DFT results

Fe2C (I4/mcm); WC (remark: doubtful: it includes the strain energy of another functional's geometry); formation enthalpy 0.28 eV/atom; vs lab value: Fe2C (phase not stated): formation enthalpy = 20.6 kJ/mol (298 K)
Ti3SeS5 (R3); r2SCAN meta-GGA (remark: doubtful: it includes the strain energy of another functional's geometry); formation enthalpy -1.49 eV/atom
HfZr3C (Pm-3m); DFT-LDA; formation enthalpy -0.28 eV/atom
TaIrSi (F-43m); MS2 (remark: doubtful: it includes the strain energy of another functional's geometry); formation enthalpy -0.58 eV/atom
Cd5SSe3Te (I4mm); r2SCAN meta-GGA; formation enthalpy -0.59 eV/atom
Ca4MgSe5 (R-3m); PET-OMAD-S (machine-learned potential); formation enthalpy -1.88 eV/atom
TaV2C (Cmcm); vdW-DF3-opt2; formation enthalpy -0.43 eV/atom
Nb2VMo (Fm-3m); RPA@r2SCAN; formation enthalpy -0.05 eV/atom